{"compound": "Li2HgI4", "space_group": "I-42m", "method": "r2SCAN+rVV10", "shortest Li–I distance [Å]": 2.74, "shortest Hg–I distance [Å]": 2.83}
{"compound": "C8H7O9Tb", "space_group": "P-1", "method": "HSE06", "remark": "4f levels left out", "theoretical E_g [eV]": 6.1}
{"compound": "Tl3Sr2UTe6", "space_group": "C2/m, #12", "method": "HSE06", "theoretical E_g (direct) [eV]": 0.84}
{"compound": "Co3Ni", "space_group": "R-3m, #166", "method": "r2SCAN", "⟨q_Bader⟩(Co) [e]": 0.03, "⟨q_Bader⟩(Ni) [e]": -0.09}